Simulation summary

Within r2SCAN+rVV10, Zn (No. 194) is found to have an atomisation energy per atom of 1.69 eV atom⁻¹. Measurements on Zn (hcp, P63/mmc) find a cohesive energy of 1.35 eV per atom.

Co (P63/mmc) was studied in RPBE, where its atomisation energy per atom equals 4.35 eV atom⁻¹. Experiment gives Co (hcp, P63/mmc) a cohesive energy of 102 kcal/mol, or 4.42 eV per atom (heat of sublimation).